formula  space group  theory  magnetic moment per atom [μB/atom]
cubic NpPu3S4  #221  DFT (r2SCAN)  2.65
CuNiSeS  R3m  DFT (r2SCAN)  0.00